Computed values

| compound | space group | system | theory | remark | result | measured |
|---|---|---|---|---|---|---|
| CoPd$_7$ | Fm$\bar{3}$m | - | EAM (force field) | - | volume 14 Å³ per atom | - |
| Sc$_3$Hf$_2$ZrRu$_3$Ir$_3$ | Imm2 | -2.25% biaxial strain in (010), no Poisson relaxation | r²SCAN | - | density of states within about 0.4 eV of the Fermi level 0.265 states/eV per atom; energy relative to the unstrained cell 25.01 meV/atom; mean in-plane stress, positive in tension -11.20 GPa | - |
| Au$_5$In | P4/mmm | - | PET-OMat-S (machine-learned potential) | - | lowest optical phonon at the zone centre (negative if imaginary) 34.04 cm⁻¹ | - |
| CdB$_2$O$_4$ (cadmium metaborate) | I4/m | uniaxial strain ∥ [001]: -1.2% | r²SCAN | - | hole mass (harmonic mean over directions) 1.492 m_e; energy relative to the unstrained cell 2.145 meV/atom; uniaxial stress, positive in tension -4.970 GPa | - |
| InGa$_3$PNAs$_2$ | Pmm2 | - | GGA-PBEsol | - | volume 20 Å³ per atom | - |
| Ta$_2$TiWCo$_8$ | P$\bar{4}$m2 | pressure: 8 GPa | DFT-LDA | - | net magnetic moment 0.0 μB per atom | - |
| BaLi$_2$GeSSe$_3$ | P1 | - | BEEF-vdW | - | mean electron effective mass 0.43 electron masses | - |
| Zr$_8$In$_4$GaSn$_3$ | I4/mmm | - | PET-OMat-S (machine-learned potential) | - | volume 22 Å³ per atom | - |
| Cd$_2$TaN$_3$ | C2/m | uniaxial strain ∥ [100]: +2.4% | HSE | doubtful | hole mass (harmonic mean over directions) 0.660 m_e | - |
| Mo$_3$Cr$_2$ | P4/mmm | - | GGA-PBEsol | - | lattice constant a 3.013 Å; lattice constant c 15.07 Å; density 9.512 g/cm³; mean distance to the nearest neighbour 2.602 Å | - |
| CoNi$_2$Pd | P4/mmm | biaxially strained by +2% in the (001) plane | GGA-PBEsol | - | volume 12 Å³ per atom | - |
| Mg6SnSSe6 | R3m | - | GGA-PBEsol | - | hole mass (harmonic mean over directions) 0.797 m_e | - |
| SrCrF$_6$ | Fm$\bar{3}$m | - | r²SCAN | without LO-TO splitting | highest zone-center phonon frequency 682 cm⁻¹ | - |
| Ni$_3$S | C2/m | pressure: 10 GPa | SOGGA | - | volume 11 Å³ per atom | - |
| BaSi4O9 | C2 | - | GGA-PBEsol | - | elastic Debye temperature 548.8 K | - |
| CdCl2-type cobalt chloride | - | - | SCAN+rVV10 | - | largest spin moment on one atom 2.634 μB | ordered moment = 3.1 μB (rhombohedral, for Co, neutron diffraction) |